At the r2SCAN+rVV10 level, AuGeSe3 (space group #60) shows a calculated energy gap of 1.13 eV.